DFT results

orthorhombic ordered InAs$_{0.5}$Sb$_{0.5}$ (C222, #21), -1.5% uniaxial strain along [100] | DFT-PBEsol | V/N: 24.3 Å3/atom
cubic O$_3$PbRu (Pm$\bar{3}$m, #221) | DFT-r2SCAN (remark: doubtful) | V/N: 12.4 Å3/atom